Lu<sub>6</sub>Co<sub>23</sub> in No. 225, double counting: fixed, kelvin: 600 | PBEsol+DMFT at 600 K with a fixed double counting, paramagnetic | paramagnet's gap by DMFT 0.0 eV | mass enhancement by DMFT 2.2 | electronic heat capacity coefficient γ by DMFT, per formula unit 449.2 mJ/(mol K²) | paramagnet's largest lasting local moment along one axis by DMFT 1.4 μB | largest instantaneous local moment along one axis by DMFT 1.80 μB
AgCuSe in C2/m | r2SCAN+rVV10 | bulk modulus 49 GPa